We ran PBEsol on BaSrMg4 in Imm2, no. 44 and found that its theoretical band gap is 0.00 eV.
We ran rev-vdW-DF2 on HfTi2Fe3Al6 in Imm2, no. 44 (remark: doubtful) and found that its direction-averaged hole mass mh (harmonic mean) is 0.814 m_0.